r2SCAN+rVV10 run on hydroxyl-terminated α-Al₂O₃(0001) at a bridging OH coverage of 15.3 nm⁻², C atom (in a molecule with no bond to the surface; bonded to 2 O and C) of intact adsorbed EtCOOH, surface concentration Γ = 0.73 nm⁻² finished: shortest bond length C-O = 1.23 Å, longest bond length C-O = 1.31 Å, bond length C-C = 1.51 Å, height above the adsorbate-free surface's top heavy atom = 3.1 Å